Computed values

Si(111) with a single hydrogen atom chemisorbed on each first-layer silicon atom, etch step (*Si)3Si• + HCl(g) → (*Si)3SiCl + H(g) (the dangling bond taking Cl from HCl), simulation cell of 1.15 nm² by HSE06-D3(BJ)//r²SCAN+rVV10 with a ωB97M-V cluster correction (remark: not checked against measurements) → initial-state adsorption energy Ead (negative for binding) -0.13 eV, energy of the separated products relative to the separated reactants 0.21 eV, E(adsorbed products) − E(separated reactants) 0.25 eV, E_des of the gaseous product -0.04 eV
aqueous conversion of [Cd(NO3)2(H2O)4] (pentagonal bipyramidal, singlet, ligand bound by 3 O) to [Cd(NO3)2(H2O)3] (pentagonal bipyramidal, singlet, ligand bound by 4 O), balanced by liquid water; ligand, in any protonation state: nitrate by PBE0-D3(BJ)/SMD//B3LYP-D4 with no outer waters (remark: not checked against measurements) → standard Gibbs energy difference (products − reactants) at 25 °C -3.1 kJ mol⁻¹